molybdenite (moly disulfide) in P63/mmc, K interstitial (K_i); r²SCAN+rVV10; r_min(K–S), charge state q = +1 2.65 angstrom
gaseous Rh(O)H2⁺, rearranged, cation of: dihydridooxorhodium; ωB97M-V//ωB97X-D3(BJ); ground state multiplicity M 3
gas-phase dissociative electron attachment e⁻ + SnMe3(CH2Ph) → SnMe3⁻ + CH2Ph; PBE0-D3(BJ)//ωB97X-D3(BJ) (remark: not checked against measurements); thermochemical onset at 0 K 0.96 eV
monoclinic ZrO2(-111) hydroxylated to 4.5 bridged OH groups/nm², Hf atom (in C7H11HfN; bonded to N and 5 C, and to 2 O of the surface) of the adsorbed product of the step O-H* + O-Hf(C5H5)(NMe2)2* → (O)2Hf(C5H5)(NMe2)* + HNMe2 (earlier: HfCp(NMe2)3 binds at O-H and loses NMe2 as HNMe2), coverage 0.75 per nm²; HSE06 ΔSCF on r²SCAN+rVV10 geometries (remark: its lab check passed, but had no case like this; its calibration, in a metal, may not carry over; the product may have lower forms; less sure for a transition metal in a compound); Hf 4f7/2 core-electron binding energy (CEBE) from the adsorbate-free substrate's vacuum level on a scale anchored to one measured line 20.45 eV